Compound, Space group, System, Functional, Remark, Binding energy (positive if they attract) [eV]
Cu (copper), Fm3̄m, "pair of substitutional Ru and P atoms on the Cu sublattice, supercell of 108 sites, pair distance 2.33 Å, ideal sites 2.53 Å apart, 4 shared host neighbours", r2SCAN, this method missed its lab check on indium's pairs in Cu and Ag, 0.374